HSE gives BaSrRhNiO$_6$ (#216) a bulk modulus B$_0$ of 143 GPa.

PET-MAD-S 1.6 (machine-learned potential) gives RbSnScF$_6$ (#1) (remark: doubtful) a bulk modulus B$_0$ of 19 GPa.

GGA-PBEsol gives CdHg$_3$Se$_2$Te$_2$ (#35) a bulk modulus B$_0$ of 46 GPa.

PET-OMat-S (machine-learned potential) gives Zn3MoN4 (I-42m) a bulk modulus B$_0$ of 136 GPa.